DFT results

Calculations on O 1s in B1 BaO (reference: IrO2, in space group 136) with r²SCAN yield a binding energy from the valence band top of 527.19 eV, a binding energy shift of -2.81 eV, an initial state part of the shift of -3.95 eV and a screening part of the shift of 1.14 eV.